{"compound": "LiZnTaO4", "space_group": "Imma", "method": "r2SCANh", "formation energy [eV/atom]": -2.50}